First-principles data

HISS run on substitutional Ga on an Hf site near the amorphous HfO₂/amorphous InGa₃Zn₂O₈ interface, 1.7 Å from interface 1 in a-HfO₂, coordinated by 5 O (remark: one site in one model; shallow levels aren't counted) finished: equilibrium trap charge state with E_F at E_v of a-InGa₃Zn₂O₈ = 0.00 e, equilibrium charge state at E_F = E_C in a-InGa₃Zn₂O₈ = -1 e